Simulation summary

1. Zr₃GaC (Cmcm, orthorhombic): MACE-MPA-0 (machine-learned potential) G_VRH 71.51 GPa, Hill Young's modulus EH 181.2 GPa, νH 0.267, vL (polycrystal) 5.774 km s⁻¹, polycrystalline shear wave velocity 3.254 km s⁻¹, Debye temperature (elastic) 415.3 K
2. Rb₂SnSe₂O₈ (R3̄m, rhombohedral): DFT-PBEsol C13 23.98 GPa, C33 71.85 GPa, C44 18.39 GPa, νH 0.299, vL (polycrystal) 3.770 km s⁻¹, polycrystalline shear wave velocity 2.020 km s⁻¹
3. YAuSn₂S₄ (P2/m, monoclinic): DFT-PBEsol formation energy per atom -0.75 eV per atom
4. MnCu₃ (Pm3̄m, cubic): WC (remark: not the ground state) volume per atom 12.1 Å3/atom